According to DFT-r2SCAN, tetragonal Sc₂WRu₅Si₂ (scandium tungsten ruthenium silicide) (P4/mbm) has a resistivity times mean free path along worst axis of 198 ×10⁻¹⁶ Ω m². According to DFT-r2SCAN, rhombohedral ZrTi₂Co₉ intermetallic (R-3m) has a resistivity times mean free path along worst axis of 15.1 ×10⁻¹⁶ Ω m² and a spin polarisation of current of 41 %. According to DFT-r2SCAN, monoclinic La₂RhZn intermetallic (P2/m) has a resistivity times mean free path along worst axis of 22.3 ×10⁻¹⁶ Ω m². According to DFT-r2SCAN, monoclinic NiMn₂Te₄ (nickel manganese telluride) (C2/m) has a resistivity times mean free path along worst axis of 34.3 ×10⁻¹⁶ Ω m² and a spin polarisation of current of 57 %. At the DFT-r2SCAN level, tetragonal TaPd₁₂Zn₃ intermetallic (P4/mmm) shows a resistivity times mean free path along worst axis of 26.3 ×10⁻¹⁶ Ω m². According to DFT-r2SCAN, tetragonal BaCu₂As₂ (barium copper arsenide) (P4/mmm) has a resistivity times mean free path along worst axis of 20.5 ×10⁻¹⁶ Ω m². According to DFT-r2SCAN, orthorhombic Y₅Rh₆In intermetallic (Immm) has a resistivity times mean free path along worst axis of 24.6 ×10⁻¹⁶ Ω m². At the DFT-r2SCAN level, orthorhombic La₃CrC₃ (lanthanum chromium carbide) (Cmcm) shows a resistivity times mean free path along worst axis of 53.9 ×10⁻¹⁶ Ω m². According to DFT-r2SCAN, tetragonal YPdSn₃ intermetallic (I4mm) has a resistivity times mean free path along worst axis of 59.8 ×10⁻¹⁶ Ω m². According to DFT-r2SCAN, tetragonal La₂MnCu₃Ge₄ (lanthanum manganese copper germanide) (P-4m2) has a resistivity times mean free path along worst axis of 47.2 ×10⁻¹⁶ Ω m² and a spin polarisation of current of 43 %. At the DFT-r2SCAN level, tetragonal Sc₂AuZn intermetallic (P4/mmm) shows a resistivity times mean free path along worst axis of 28.5 ×10⁻¹⁶ Ω m². According to DFT-r2SCAN, tetragonal MgHf₂ZrN (magnesium hafnium zirconium nitride) (P4/mmm) has a resistivity times mean free path along worst axis of 16.0 ×10⁻¹⁶ Ω m². According to DFT-r2SCAN, hexagonal Sc₃Ni₂RuGa₃ intermetallic (P-62m) has a resistivity times mean free path along worst axis of 23.2 ×10⁻¹⁶ Ω m². At the DFT-r2SCAN level, orthorhombic LaPtAl₃ intermetallic (Pnma) shows a resistivity times mean free path along worst axis of 51.6 ×10⁻¹⁶ Ω m². At the DFT-r2SCAN level, orthorhombic Pd₂PtZn₂ intermetallic (Cmmm) shows a resistivity times mean free path along worst axis of 13.0 ×10⁻¹⁶ Ω m². At the DFT-r2SCAN level, YRuCu (Cmcm) shows a resistivity times mean free path along worst axis of 16.2 ×10⁻¹⁶ Ω m².